First-principles data

Within r²SCAN, hcp-Ru STGB (11-24)[1-100] with Ti solute (on a Ru site at a distance of 2.6 Å from the grain boundary plane, 1 solute atom per 0.65 nm² of boundary) (remark: this method missed its lab check) is found to have an impurity segregation energy with respect to the substitutional position in bulk Ru (negative = attractive) of 0.04 eV.